Computed values

1. Ga grain boundary diffusion along the Σ9 (221)[1-10] symmetric tilt boundary in fcc Al: r²SCAN (remark: this method missed its lab check) energy of the substitutional Ga above the most stable state of Ga there 0.00 eV, energy of the pair of substitutional Ga and a vacancy on Al sites above the most stable state of Ga there 0.43 eV, energy of the Ga interstitial or interstitialcy above the most stable state of Ga there 0.53 eV